Computed values

With HSE, we obtain for an interstitial Cu atom in diamond cubic Si (charge 0, spin 1/2, about Td symmetry, nucleus: Si with 4 Si at 2.36 to 2.39 Å and 1 Cu at 2.71 Å, 2.71 Å from the atom with the most spin, mean of 6 alike) (remark: probably depends on the cell's size; the isotropic part lacks core polarization) an eigenvalue of A(²⁹Si) closest to zero of -21.0 MHz, an intermediate-magnitude principal value of the ²⁹Si hyperfine tensor of -21.5 MHz and a silicon-29 hyperfine interaction along the principal axis of strongest coupling of -22.1 MHz.